Crystal & Space group & System & Functional & Result \\
\hline
In2Al5P6As & R3m & +1.5% biaxial strain in the (11-20) plane & DFT-PBEsol & volume 22.6 Å³/atom \\
In$_{2}$Ga$_{2}$STe$_{3}$ & P3m1 & - & MN12-SX & calculated band gap 0.77 eV \\
CoNi$_{5}$ & P4/mmm & +1% biaxial strain parallel to (001) & HSE03 & calculated band gap 0.00 eV \\
Sb$_{3}$Se$_{4}$ & P6$_{3}$/m & - & DFT-r2SCAN & density of states within about 0.4 eV of the Fermi level 0.417 states/eV per atom \\